Calculated properties

DFT-r2SCAN run on CsCl-type TiTc finished: phonon-limited resistivity at 300 K = 8.1 μΩ cm
DFT-r2SCAN run on tetragonal LaPtAuGa2 (space group P4/nmm, tetragonal) finished: phonon-limited resistivity at 300 K = 42.0 μΩ cm
DFT-r2SCAN run on orthorhombic SmRhGe (space group Pnma, orthorhombic) finished: phonon-limited resistivity at 300 K = 74.0 μΩ cm
DFT-r2SCAN run on tetragonal Sc3NiZn2 (space group P4/mmm, tetragonal) finished: phonon-limited resistivity at 300 K = 27.0 μΩ cm
DFT-r2SCAN run on hexagonal CaGaSn (space group P6_3/mmc, hexagonal) finished: phonon-limited resistivity at 300 K = 45.0 μΩ cm
DFT-r2SCAN run on orthorhombic YMgRh (space group Pnma, orthorhombic) finished: phonon-limited resistivity at 300 K = 25.0 μΩ cm
DFT-r2SCAN run on cubic TmNi4In (space group F-43m, cubic) finished: phonon-limited resistivity at 300 K = 23.0 μΩ cm
DFT-r2SCAN run on Ca2NiGa (space group R3m) finished: phonon-limited resistivity at 300 K = 25.0 μΩ cm